Simulation summary

TlPbO₂Br [#11] by HSE06 -> computed direct band gap 2.09 eV, computed Eg (with SOC) 1.96 eV, computed Eg^dir (with SOC) 2.07 eV
MgInVO₄ [#91] by r2SCAN+U -> computed direct band gap 1.35 eV
Ba9Ca3La4Fe8O30 [P1] by HSE06 -> computed direct band gap 3.94 eV
K2LiUTe4 [P2/m] by HSE06 -> computed direct band gap 1.07 eV
C₆H₄CuNO₂ [#43] by HSE06 -> computed direct band gap 2.20 eV, computed Eg (with SOC) 2.19 eV
Tl₄PaSe₄ [#12] by HSE06 -> computed direct band gap 1.80 eV
Ni₃OF₅ [#38] by HSE06 -> computed direct band gap 2.60 eV
PbNiSi₂O₆ [#15] by HSE06 -> computed direct band gap 4.94 eV, computed Eg (with SOC) 4.80 eV
LiIn₂VCl₅ [#36] by HSE06 -> computed direct band gap 2.23 eV
Na₂LiInF₆ [#14] by r2SCAN -> computed direct band gap 6.35 eV
Li₃Pb₂NpS₆ [#12] by HSE06 -> computed direct band gap 1.23 eV
ZnTcF₆ [#148] by r2SCAN -> computed direct band gap 3.48 eV